DFT results

formula	space group	system	theory	remark	result
CoSi2	Fm-3m	fluorite-type structure, in compression along [110], other stresses relaxed	RPBE	past the first instability in r2SCAN	true compressive stress (at 6% compressive strain) 6.95 GPa; true compressive stress (at 8% compressive strain) 8.38 GPa; true compressive stress (at 10% compressive strain) 9.31 GPa; true compressive stress (at 12% compressive strain) 10.5 GPa; true compressive stress (at 14% compressive strain) 12.5 GPa; true compressive stress (at 16% compressive strain) 15.5 GPa
a-SiO$_2$ (4.1 OH/nm²)	-	reaction [C8H11O2Si]* + Ru(tmm)(CO)3 → [C8H11O2Si]Ru(tmm)(CO)2* + CO (Ru(tmm)(CO)3 = tricarbonyl(trimethylenemethane)ruthenium) at a full inhibitor layer of trimethoxy(phenyl)silane (bound by SiPh(OMe)3 + H* → SiC8H11O2* + CH4O; 2.1 per nm²), slab cell with a surface area of 1.45 nm²	ωB97M-V//r2SCAN+rVV10	not checked against measurements; one patch of a glass that a learned potential made; the slab has a lower form	reaction energy (from the separated reactants to the adsorbed products) 0.60 eV; reaction energy (from the separated reactants to the separated products) 0.70 eV
elementary step AlClI* + * → AlCl* + I* on Al$_3$Ti(110) with Al termination	-	-	optB88-vdW//rev-vdW-DF2	the same calculation in rev-vdW-DF2 missed its lab check; the top lies below the separated reactants or products	activation barrier from the adsorbed reactant 0.20 eV
third transition state in the aqueous cleavage of the Si-Ge bond of Si(GeH3)2(OH)-GeH3 (a cluster model of SiGe) by F⁻	-	3 further explicit waters, etchant at 1 mol/L, associative path; at this point: H transfer	B3LYP-D4/C-PCM	-	Si-Ge distance (bond to the leaving group) 4.081 Å; magnitude of the imaginary frequency 1214 cm-1
amorphous InGaZnO4 of low density (5.24 g/cm³)	-	O atom (bonded to 2 Ga and 1 Zn; 3.60 Å from the defect) at interstitial H (charge -1; as H on metal; nearest metals In at 1.7 Å, Ga at 2.7 Å, Zn at 3.0 Å, Zn at 3.3 Å and Ga at 3.5 Å)	r²SCAN	such values missed their lab check; a learned potential made the glass; usually not the lowest form at this charge	quadrupole coupling C_Q of ¹⁷O 6.61 MHz; field-gradient asymmetry η 0.11
NSc	Fm-3m	glide on (111) with slip vector 1/2[1-10]	r²SCAN	-	slip vector length 3.180 Å
amorphous HfO2 with 6.7 OH per nm²	-	reaction [C2H3O2]* + Hf(OtBu)4 → OtBu* + [C2H3O2]Hf(OtBu)3* (Hf(OtBu)4 = tetrakis(tert-butoxo)hafnium) at a full inhibitor layer of acetic acid (bound by AcOH + OH* → C2H3O2* + H2O; 6.7 per nm²), less one molecule per cell,, 1.19 nm² cell, gas at 10 Pa	transition-state theory on r2SCAN+rVV10	not checked against measurements; crowded by its periodic images; from a constrained structure, not a true saddle; one patch of a glass that a learned potential made; other bonds change too; with estimated vibrations	log10 of the prefactor of the reaction from the adsorbed state in s⁻¹ (250 °C) 13.1; log10 of the rate constant of the reaction from the adsorbed state in s⁻¹ (250 °C) -4.6
Hf_Rh in Rh(111) (site depth 4.3 Å)	-	-	rev-vdW-DF2	-	height of Hf above the clean surface's top atoms -4.31 Å; displacement of Hf from the lattice site 0.02 Å; distance from Hf to the nearest Rh 2.69 Å; Bader charge of Hf 1.57 e; largest displacement of a host atom 0.09 Å
cadmium impurity at the CSL Σ5 (210)[001] symmetric tilt boundary in fcc aluminum	-	solute coverage of one atom per 0.89 nm²	r²SCAN	only its sign was checked against measurements	Rice-Wang change in the work of separation per solute atom (negative if embrittling) (solute at its most stable site on either fracture surface) -0.33 eV; change in the work of separation per area (solute at its most stable site on either fracture surface) -0.06 J/m²
the aqueous half-reaction [SbCl2(OH)4]⁻ + 2 H⁺ + 2 e⁻ ⇌ [SbCl2(OH)2]⁻ + 2 H2O	-	-	r2SCAN-D4/SMD//B3LYP-D4 with 12 explicit outer waters	the method's mean absolute error on like measurements is 0.30 V	standard reduction potential vs SHE 0.59 V
β-Si3N4(0001) with 6.0 NH2 and 6.0 NH per nm²	-	reaction N-H* + AlMe3 → N-AlMe2* + CH4 (first ligand exchange), 1.50 nm² cell	transition-state theory on rev-vdW-DF2//r2SCAN+rVV10	r2SCAN+rVV10 missed its lab check on barriers	log10 of the rate of crossing the barrier in s⁻¹ (from the gas at 1 Torr, per free site, 200 °C) 1.3; log10 of the rate of crossing the barrier in s⁻¹ (from the gas at 1 Torr, per free site, 300 °C) 0.9; log10 of the rate of crossing the barrier in s⁻¹ (from the gas at 1 Torr, per free site, 400 °C) 0.7; log10 of the rate constant of crossing the barrier in s⁻¹ (from the adsorbed state, 100 °C) -0.9; log10 of the rate constant of crossing the barrier in s⁻¹ (from the adsorbed state, 200 °C) 2.0; log10 of the rate constant of crossing the barrier in s⁻¹ (from the adsorbed state, 300 °C) 3.8
dissociative electron ionisation of isolated PH$_2$(NCO) (products: PH$_2$, NCO⁺, 2 e⁻)	-	-	PBE0-D3(BJ)//ωB97X-D3(BJ)	not checked against measurements	thermochemical threshold energy at 0 K 15.27 eV